{"compound": "HfAl₃", "space_group": "I4/mmm, No. 139", "system": "stoichiometric, D0_22 structure", "method": "RPBE + transition-state theory with r²SCAN vibrations", "remark": "the same calculation in r2SCAN missed its lab check on diffusion in compounds; a lower path may exist", "in-plane (basal) diffusion activation energy Q at 300 °C for net transport of entire formula units (not tracer diffusion) [eV]": 3.28, "lg(D_⊥c/(cm²/s)) for net, non-tracer transport of complete formula units, T = 100 °C": -46.7, "lg(D_⊥c/(cm²/s)) for net, non-tracer transport of complete formula units, T = 300 °C": -31.3, "lg(D_⊥c/(cm²/s)) for net, non-tracer transport of complete formula units, T = 400 °C": -27.0}